1T-HfTe2 in P-3m1 | LDA | average DOS within approximately ±0.2 eV of the Fermi level 0.317 states/eV per atom | average Fermi velocity 5.568 10⁵ m/s
NbTe2, free-standing 2D crystal | revPBE | average DOS within approximately ±0.2 eV of the Fermi level 1.039 states/eV per atom